| Formula | Space group | Case | Functional | Remark | Surface formation energy with respect to the bulk and H2 molecules [J/m²] |
|---|---|---|---|---|---|
| GeSi5 | R32 | (10-11) surface, 11.1 Å film, hydrogen-capped | optB86b-vdW | doubtful: it includes the strain energy of another functional's geometry | 0.452 |
| Sn3Ge2Si | I-4m2 | (100) surface, hydrogen-terminated film, 4.3 Å thick | DFT-PBEsol | - | 0.368 |
| Ge2Si3 | C2/c | (100) surface, 8.7 Å film, hydrogen-capped | LAK | doubtful: it includes the strain energy of another functional's geometry | 0.243 |
| ordered Si0.5Ge0.5 | Cm | (010) surface, hydrogen-terminated film, 5.9 Å thick | DFT-PBEsol | - | 0.261 |
| Ge5Si | P21 | (100) surface, 11.8 Å film, hydrogen-capped | DFT (r2SCAN) | - | 0.256 |
| ordered Sn0.25Ge0.75 | C2 | (100) surface, hydrogen-terminated film, 10.4 Å thick | PET-MAD-S 1.6 (machine-learned potential) | - | 0.464 |
| diamond cubic Si | Fd-3m | (311) surface, 6.6 Å film, hydrogen-capped | DFT (r2SCAN) | - | 0.379 |
| SnSi2Ge3 | C2/m | (110) surface, hydrogen-terminated film, 7.9 Å thick | DFT (r2SCAN) | - | 0.237 |
| Si3Ge2Sn | Cm | (010) surface, hydrogen-terminated film, 6.0 Å thick | DFT-PBEsol | - | 0.243 |
| ordered Sn0.4Ge0.2Si0.4 | C2/m | (001) surface, hydrogen-terminated film, 11.5 Å thick | DFT (LDA) | doubtful: it includes the strain energy of another functional's geometry | 0.390 |
| alpha-Sn | Fd-3m | (311) surface, 7.9 Å film, hydrogen-capped | DFT (r2SCAN) | - | 0.594 |
| ordered Ge0.8Si0.2 | C2/m | (100) surface, hydrogen-terminated film, 17.2 Å thick | DFT-PBEsol | - | 0.474 |
| SnGe2 | I41/amd | (001) surface, hydrogen-terminated film, 18.0 Å thick | DFT (LDA) | - | 0.204 |
| ordered Si0.5Sn0.5 | I213 | (001) surface, hydrogen-terminated film, 7.1 Å thick | hybrid DFT (HSE06) | doubtful: it includes the strain energy of another functional's geometry | -0.054 |
| SnGe | P21 | (100) surface, 12.6 Å film, hydrogen-capped | DFT-PBEsol | - | 0.529 |
| GeSi2 | P21/m | (010) surface, 7.8 Å film, hydrogen-capped | r2SCAN+rVV10 | - | 0.301 |
| ordered Sn0.5Ge0.25Si0.25 | Pm | (010) surface, hydrogen-terminated film, 6.4 Å thick | DFT-PBEsol | - | 0.307 |
| Ge2Si | C2 | (001) surface, hydrogen-terminated film, 12.1 Å thick | DFT (r2SCAN) | - | 0.272 |
| SnGe5 | P21/m | (010) surface, 6.2 Å film, hydrogen-capped | DFT-PBEsol | - | 0.334 |
| ordered Sn0.2Ge0.4Si0.4 | C2/m | (110) surface, hydrogen-terminated film, 8.0 Å thick | DFT (LDA) | doubtful: it includes the strain energy of another functional's geometry | 0.286 |
| Sn3GeSi2 | Cm | (010) surface, 6.4 Å film, hydrogen-capped | DFT (LDA) | doubtful: it includes the strain energy of another functional's geometry | 0.128 |
| ordered Ge0.75Si0.25 | I-42d | (110) surface, hydrogen-terminated film, 15.9 Å thick | r2SCAN+D3(BJ) | - | 0.417 |